First-principles data

Compound; Symmetry; Theory; Remark; Energy of mixing from PbSe and SnSe in the Fm-3m structure [meV/atom]
SnPbSe2; P4/mmm; PET-OMAD-S (machine-learned potential); doubtful: the cell and its end members may not have kept one structure; 4.163